DFT results

CsCuBr3(110) (C222_1), terminated by Cs over Br | r2SCAN+rVV10 | γ_surf 0.33 J m⁻²